First-principles data

Task: estimate the r2SCAN+rVV10 result for the reaction H2S(g) → S(surface) + H2(g) on initially clean Si(100)-p(2×2) with buckled dimers after adsorption of 10.2 S atoms per nm² (1.18 nm² cell) (remark: this method missed its lab check on metals; a rebuilt layer, which a real surface needn't reach).
Answer: coverage-averaged reaction energy, 0 → this coverage -1.47 eV

Q: What does HSE06 give for wz-Al0.67Sc0.33N alloyed with As at an anion fraction of 8.33% (stress-free, one quasi-random Al32Sc16N44As4 cell) (remark: this method missed its lab check)?
A: The calculated electronic band gap (counting any defect levels) is 2.71 eV.

Task: estimate the harmonic transition-state theory on RPBE//rev-vdW-DF2 result for the reaction CH3OH* → CH2OH* + H* on Ru(0001) precovered with 5.9 C2H5 per nm² (1.02 nm² cell) (remark: the barrier may be too high, as the path starts above the reactants' lowest state).
Answer: lg(k_rev/s⁻¹) at 300 °C, site-normalised, unit coverages 7.2 and log10 of the reactive sticking probability at 300 °C, assuming no blocking by the layer -19.1

Task: estimate the r²SCAN result for Li migration by the interstitial mechanism in V2N (P-31m).
Answer: Bader charge on Li at the saddle point 0.79 e, transition-state lithium magnetic moment 0 μB, transition-state relaxation volume 8.7 Å^3, shortest Li-N interatomic distance at the saddle point 1.89 Å and shortest Li-V interatomic distance at the saddle point 1.99 Å

Task: estimate the r²SCAN result for AlSb (F-43m) with Si on 1.56% of the Sb sites (2.7×10²⁰ cm⁻³) (periodic array of neutral dopants, at the undoped r2SCAN+rVV10 lattice, no spin-orbit coupling) (remark: not checked against measurements).
Answer: valence band maximum minus Fermi energy for the pristine crystal with an equal number of holes in the rigid-band picture 0.110 eV and density of states at EF with the host bands unperturbed and EF shifted to give the same hole concentration 3.7e+21 per eV per cm³

Task: estimate the G0W0@ωB97X-D3(BJ)//ωB97X-D3(BJ) result for gaseous Hf(OEt)4 (name: tetraethoxohafnium) (remark: not checked against measurements).
Answer: binding energy of occupied level 13 counted down from the HOMO, degenerate levels counted once 29.7 eV

Q: What does r²SCAN give for an In atom (bonded to 6 O; 3.55 Å from the defect) at an O vacancy (charge +2; the missing O was bonded to 1 Ga and 3 Zn; nearest metals Zn at 2.2 Å, Ga at 2.2 Å, Zn at 2.2 Å, Zn at 2.6 Å and Ga at 3.2 Å) in a-InGaZnO (In:Ga:Zn = 2:1:3) (remark: such values missed their lab check, which had only other elements; a learned potential made the glass; includes a lasting rearrangement of the glass)?
A: The C_Q(¹¹⁵In) is 196 MHz and the ηQ is 0.66.

Q: What does rev-vdW-DF2 give for the Si/Ti-terminated (131) surface of C54-type TiSi2 containing one Ta-on-Ti point defect 2.8 Å deep (axes a < b < c) (remark: this method missed its lab check on pure metals)?
A: The substitution energy of Ta for Ti relative to bulk Ta and bulk Ti is 0.23 eV and the ΔE_seg (this site minus the equivalent site at 4.6 Å depth) is 0.00 eV.

Q: What does HSE06 ΔSCF on r2SCAN+rVV10 geometries give for a C atom (bonded to 3 H and N; one of 2 alike) of intact adsorbed SiMe3(NMe2) on bare a-Al2O3 (coverage 0.90 per nm²) (remark: not checked against measurements; one small patch, and a learned potential made the glass; at best metastable, as a reacted form is lower)?
A: The C 1s core-level shift relative to C bonded to 3 H and one N in gas-phase SiMe3(NMe2) is 0.65 eV.

Q: What does r2SCAN on r2SCAN+rVV10 geometries give for a C atom (bonded to O and Co, and to Ru of the surface; one of 2 alike) of intact adsorbed dicobalt hexacarbonyl tert-butylacetylene on bare RuAl(110) (coverage 1.00 per nm²) (remark: partly dissociated, with a bond stretched by over 18%; at best metastable, as a reacted form is lower)?
A: The ground-state Bader charge of C is 0.65 e, the QTAIM charge of C in the presence of the core hole, including the hole's charge is -0.04 e and the adsorbate Bader electron gain in the core-hole state (overstates charge transfer) is 1.06.

Task: estimate the transition-state theory on r2SCAN+rVV10 with RPBE's prefactor result for an isolated Sb adatom at a close-packed step edge of Ni(100) (remark: this method missed its lab check on barriers).
Answer: edge-diffusion jump rate per path along the base of the step at 25 °C 23000 s⁻¹, edge-diffusion jump rate per path along the base of the step at 100 °C 940000 s⁻¹, edge-diffusion jump rate per path along the base of the step at 250 °C 6.5e+07 s⁻¹ and edge-diffusion jump rate per path along the base of the step at 400 °C 6.8e+08 s⁻¹

Q: What does r2SCAN+rVV10 on rescaled r2SCAN geometries give for a P interstitial in iridium monosilicide (Pnma, No. 62) (most stable site, P taken from PH3 with release of H2) (remark: not checked against measurements; the lowest interstitial has a host atom off its site, which may take a high barrier to reach; in the undisturbed crystal it would dissolve less, bind to vacancies more strongly and perhaps move faster)?
A: The dissolution energy neglecting zero-point vibrations is 1.84 eV and the E_sol incl. r2SCAN ZPE is 1.67 eV.

Q: What does binary-encounter-Bethe (BEB) theory on G0W0 levels//ωB97X-D3(BJ) give for gaseous Co(SiCl3) (name: (trichlorosilyl)cobalt) (remark: not checked against measurements)?
A: The total electron impact ionisation cross-section at 10 eV is 0.190 Å², the total electron impact ionisation cross-section at 12 eV is 0.980 Å², the total electron impact ionisation cross-section at 15 eV is 3.64 Å², the total electron impact ionisation cross-section at 20 eV is 7.96 Å², the total electron impact ionisation cross-section at 30 eV is 13.4 Å² and the total electron impact ionisation cross-section at 50 eV is 17.6 Å².

Q: What does HSE06 on r2SCAN geometries give for a Zn atom (bonded to 4 O; to 5 O without the defect; 3.87 Å from the defect) at interstitial H (charge -1; as a hydroxyl; nearest metals Ga at 2.4 Å, Ga at 2.6 Å, Ga at 2.6 Å, Zn at 2.7 Å and Zn at 2.8 Å) in amorphous In-Ga-Zn oxide (In:Ga:Zn = 1:1:4) (remark: such values missed their lab check; a learned potential made the glass; it may ionize in a larger cell; metals trap two of the electrons, and in HSE06 such forms are almost never as stable as charge +1; includes a lasting rearrangement of the glass)?
A: The nuclear quadrupole coupling constant C_Q of ⁶⁷Zn is -14.7 MHz.

Task: estimate the r2SCAN+rVV10 result for an O atom (bonded to H and C, and to Zn of the surface; donating an H bond to O) of intact adsorbed MeOH on bare wurtzite ZnO(10-10) (coverage 0.75 per nm²).
Answer: O-H bond distance 1.02 Å, O-C bond distance 1.44 Å, adsorbate–substrate bond distance d(O–Zn) 2.03 Å, H···O distance of the donated hydrogen bond 1.57 Å and z − z(top heavy atom of the adsorbate-free surface) 1.6 Å

Task: estimate the r2SCAN+rVV10 result for a C atom (in C3H9Si; bonded to 3 H and Si; one of 3 alike) of reacted SiMe3(NHSiMe3) (split into C3H10NSi (on Hf) and C3H9Si (on O)) on bare monoclinic HfO2(001) (coverage 0.95 per nm²) (remark: the surface is metastable, as it has a lower form; other products may be lower).
Answer: smallest bonded C–H distance 1.09 Å, largest bonded C–H distance 1.10 Å, C-Si bond distance 1.86 Å and z − z(top heavy atom of the adsorbate-free surface) 2.4 Å

Q: What does r²SCAN give for an extra Co atom in amorphous Ge2As3Se5 (charge 0, mean over cells' lowest sites) (remark: a learned potential made the glass; the guest binds to a flaw of the glass in some cells)?
A: The Bader charge of Co is 0.41 e and the M_tot is 1 μB.

Q: What does r2SCAN on r2SCAN+rVV10 geometries give for an unsupported 6-cation-layer ZrO2 (101) slab cleaved from the tetragonal P42/nmc phase (indexed on a 3.6 × 3.6 × 5.2 Å cell, with 2 H2O taken up on each face, doped with 1 Ti for Zr per 45 Å² cell, dopants in the second cation layer) (remark: not checked against measurements; sensitive to the arrangement of H)?
A: The doping-induced shift of the dopant-side vacuum level relative to the far-side vacuum level is 0.17 eV.

Task: estimate the HSE06 result for an O vacancy near the interface of orthorhombic Hf0.5Zr0.5O2(100) on amorphous Al2O3 (5.8 Å into the orthorhombic Hf0.5Zr0.5O2 from interface 2, at a site bonded to 2 Hf + 1 Zr) (remark: one site in one model).
Answer: net magnetic moment (spin only) in charge state +1 1 μB, min. Zr-Hf distance across vacancy (charge state +1) 3.64 Å and Hirshfeld spin on the main spin-bearing atom, Zr, q = +1 0.27 μB

Task: estimate the r²SCAN result for La on Au's site in AuAl2 (Fm-3m) (rich limits set by the pure elements or spontaneous vacancies, ignoring other compounds) (remark: not checked against measurements).
Answer: solution energy of La under Au-rich conditions, relative to bulk La 3.73 eV and solution energy of La under Al-rich conditions, relative to bulk La 2.28 eV

Q: What does ωB97M-V/SMD//B3LYP-D4 give for the third transition state in the aqueous cleavage of the Hf-O bond of Hf(OH)3-OTi(OH)3 (a cluster model of doped or mixed HfO2) by H2O2 (keeping its O-O bond) (3 further explicit waters, etchant at 1 mol/L, a path on which the metal first binds the new group; at this point: 2 H transfers)?
A: The Wiberg bond index (WBI) for the Hf-O bond to the departing group is 0.44, the IAO partial charge of the central Hf is 1.67 e and the IAO charge on the leaving O is -0.79 e.

Task: estimate the r2SCAN + Landauer transport result for Mn replacing Al at the Σ = 3 (112)[1-10] symmetrical tilt grain boundary in Cu3Au-type Al3Sc (1.22 solute atoms per nm²) (remark: this method missed its lab check on pure metals' clean boundaries; what a magnetic solute adds depends strongly on the functional; may not be converged).
Answer: added area-specific resistance vs. the undoped boundary 0.12 fΩ m², specific resistance (resistance × area) 1.90 fΩ m², average reflection probability R 51.7 % and area-normalised Landauer conductance, G/A 0.2716 ×10¹⁵ S/m²

Task: estimate the HSE06 result for N_O near the SiO2/Al0.25Ga0.75N polar-face interfaces (1.2 Å into the amorphous SiO2 from interface 2, the N face, (000-1), of Al0.25Ga0.75N against SiO2, at a site bonded to 2 Si, Fermi level at the VBM of Al0.25Ga0.75N, against N2 molecules and O2 molecules) (remark: one site in one model; not checked against measurements).
Answer: defect formation energy in charge state 0 4.24 eV and defect formation energy in charge state -1 6.07 eV

Q: What does r2SCAN ΔSCF give for a Ga atom (neighbours O at 1.86, 1.88, 1.95, 1.97 and 2.12 Å; nearest metal In at 2.97 Å; 2.2 Å from the defect) at an O vacancy (charge +2; the missing O was bonded to 1 In and 2 Ga; nearest metals Ga at 2.1 Å, Ga at 2.2 Å, In at 2.8 Å, In at 3.4 Å and In at 3.5 Å) in amorphous In-Ga-Zn oxide (In:Ga:Zn = 3:1:1) (remark: not checked against measurements; a learned potential made the glass; without the cell's charged background, about 0.2 eV higher per unit of positive charge)?
A: The EB(Ga 2p) − ⟨EB(Ga 2p, defect-free film)⟩ is 0.09 eV.

Q: What does r2SCAN ΔSCF on r2SCAN+rVV10 geometries give for a C atom (bonded to 3 H and N; one of 8 alike) of intact adsorbed Hf(NMe2)4 on amorphous Si2N2O with 1.7 NH2, 3.4 OH and 3.4 NH per nm² (coverage 0.85 per nm²) (remark: not checked against measurements; one small patch, and a learned potential made the glass; the surface is metastable, as it has a lower form)?
A: The C 1s CLS referenced to C bonded to 3 H and N in free Hf(NMe2)4, average of 8 like atoms is -0.40 eV, the initial state contribution to the C 1s XPS shift relative to C bonded to 3 H and N in Hf(NMe2)4 vapour, mean of 8 such atoms is 0.37 eV and the final-state (screening) contribution to the C 1s core-level shift relative to C bonded to 3 H and N in gaseous Hf(NMe2)4, a mean over 8 such atoms is -0.77 eV.

Q: What does HSE06 on r2SCAN geometries give for an In atom (bonded to 5 O; 3.43 Å from the defect) at an O vacancy (charge 0; the missing O was bonded to 4 In; nearest metals In at 2.0 Å, In at 2.2 Å, In at 2.5 Å, In at 2.5 Å and In at 3.4 Å) in amorphous form of In2O3 (remark: such values missed their lab check, which had only other elements; a learned potential made the glass; it may ionize in a larger cell)?
A: The C_Q(¹¹⁵In) is 275 MHz.

Task: estimate the binary-encounter-Bethe (BEB) theory on G0W0 levels//ωB97X-D3(BJ) result for gaseous AsHF (name: fluorohydridoarsenic) (remark: this method missed its lab check).
Answer: total electron ionization (EI) cross-section maximum 5.21 Å²

Q: What does r²SCAN give for a Na dopant on a Ta site in tantalum diboride (P6/mmm, No. 191)?
A: The Bader charge on Na is 0.79 e, the magnetic moment on the Na atom is 0 μB, the relaxation volume ΔV_rel is 0.5 Å^3, the shortest sodium-boron distance is 2.43 Å and the shortest sodium-tantalum distance is 3.09 Å.

Task: estimate the r²SCAN result for an O atom (bonded to 1 In and 2 Zn; 3.38 Å from the defect) at an O vacancy holding one H (charge -1; as H on metal; the missing O was bonded to 1 In and 3 Zn; nearest metals Zn at 1.7 Å, In at 1.8 Å, Zn at 2.2 Å, Zn at 2.5 Å and Zn at 3.5 Å) in a-InGaZnO (In:Ga:Zn = 1:1:2) (remark: not checked against measurements; a learned potential made the glass; it may ionize in a larger cell; metals trap two of the electrons, and in HSE06 such forms are almost never as stable as charge +1; without the cell's charged background, about 0.2 eV higher per unit of positive charge; with the core hole its sign may differ).
Answer: initial-state oxygen 1s core-electron binding energy minus its mean value in the film without defects -0.73 eV and change in the atom's initial-state O 1s binding energy on introducing the defect -0.08 eV

Task: estimate the r2SCAN + a Boltzmann size-effect model result for Ni3Sn4 (C2/m, No. 12) ((110) top surface, current in that plane and perpendicular to [001], single crystal with fully diffuse surfaces) (remark: not checked against measurements; its bulk resistivity comes from a calculation that missed its lab check).
Answer: ρ_film (5 nm, 295 K) 51.3 μΩ-cm, ρ_film (10 nm, 295 K) 37.1 μΩ-cm and ρ_film (20 nm, 295 K) 29.2 μΩ-cm

Q: What does r2SCAN ΔSCF on r2SCAN+rVV10 geometries give for a C atom (in a molecule with no bond to the surface; bonded to 2 H, N and C; one of 8 alike) of intact adsorbed Hf(NEt2)4 on SiO2(101) (α-cristobalite, single SiOH: 4.9 nm⁻²) (coverage 0.61 per nm²) (remark: not checked against measurements; at best metastable, as a reacted form is lower)?
A: The core-level C 1s binding-energy shift (relative to C bonded to 2 H, N and C in gaseous Hf(NEt2)4, a mean over 8 such atoms) is 0.33 eV, the initial-state part of the C 1s shift (relative to C bonded to 2 H, N and C in gaseous Hf(NEt2)4, a mean over 8 such atoms) is 0.76 eV and the final-state (screening) part of the C 1s shift (relative to C bonded to 2 H, N and C in gaseous Hf(NEt2)4, a mean over 8 such atoms) is -0.43 eV.

Q: What does r²SCAN give for an O atom (neighbours Ga at 1.86 Å (which has 4 O), Ga at 1.93 Å (4 O), In at 2.15 Å (5 O); 2.95 Å from the defect) at an O vacancy with one H 3.2 Å away (charge 0; as H on metal; the missing O was bonded to 1 In and 2 Ga; the metals nearest to the vacant site are In at 1.6 Å, Ga at 2.0 Å, Ga at 2.7 Å, Ga at 3.5 Å and In at 3.7 Å) in amorphous In-Ga-O with In:Ga = 1:1 (remark: not checked against measurements; a learned potential made the glass; this form is never the stable one in HSE06)?
A: The isotropic component of the ¹⁷O hyperfine tensor is -44.7 MHz, the ¹⁷O hyperfine principal value (smallest in magnitude) is -33.3 MHz, the ¹⁷O hyperfine tensor eigenvalue of second-largest magnitude is -33.7 MHz and the principal ¹⁷O HFCC (largest in magnitude) is -67.1 MHz.